Simulation summary

Q: What does GW (G₀W₀@r2SCAN) give for Li2SnF6 (P321)?
A: The calculated E_g^dir is 10.15 eV.

Task: estimate the LAK result for SnZnSSe (P3m1) (+2% biaxial strain in the (0001) plane).
Answer: hole effective mass (harmonic mean over directions) 0.438 mₑ

Q: What does PBEsol+U give for Ag₂AlFeCl₆I₂ (P1) (ferromagnetic)?
A: The max. atomic spin moment m_s is 4.079 μ_B.

Task: estimate the DFT-PBEsol result for CoPt₂Ni₅ (I4/mmm) (uniaxial strain ∥ [001]: +1.5%, transverse dimensions constant).
Answer: density of states within about 0.2 eV of the Fermi energy 1.401 states/eV per atom, spin polarization P close to the Fermi level -68.96 %, max. atomic spin moment m_s 1.869 μ_B, total energy per atom referenced to zero strain 2.218 meV atom⁻¹ and σ (uniaxial, tension positive) 4.095 GPa

Q: What does DFT-PBEsol give for Ca3NiTiO6 (R-3c)?
A: The atomic volume is 11.7 Å3/atom.

Task: estimate the OFR2 result for Sb₂STe₂ (Imm2) (with the lattice vectors of Ga₂STe₂).
Answer: density of states within about 0.2 eV of the Fermi energy 0.449 states/eV per atom

Q: What does hybrid DFT (HSE06) give for TaNbO₅ (Pm) (+1.6% biaxial strain parallel to (001))?
A: The calculated E_gap is 2.83 eV.

Task: estimate the MEAM (force field) result for Fe₃Co (Immm) (+4.5% biaxial strain parallel to (010)).
Answer: total energy per atom referenced to zero strain 47.71 meV atom⁻¹ and mean in-plane normal stress in the tension-positive convention 13.16 GPa

Task: estimate the DFT (r2SCAN) result for Pb2ZnO2Cl2 (C2/m).
Answer: calculated E_gap 2.91 eV

Task: estimate the hybrid DFT (HSE06) result for ScTaAu8 (P4/m).
Answer: calculated E_gap 0.00 eV

Task: estimate the DFT (r2SCAN) result for Zr₂Co₂Sn (P4/mbm).
Answer: unit-cell parameter a 7.156 Å, lattice constant c 3.274 Å, ρ 8.301 g/cm³, avg. NN distance r_NN 2.654 Å, min. Zr–1NN distance 2.638 Å and maximum first-shell bond length around zirconium 2.689 Å

Task: estimate the DFT-PBEsol result for Zn₃AsCl₃ (Pm).
Answer: electron effective mass m* 0.22 mₑ